| formula | space group | method | calculated bandgap energy [eV] |
|---|---|---|---|
| Ta-W compound TaW₂ | #11 | HSE06 | 0.00 |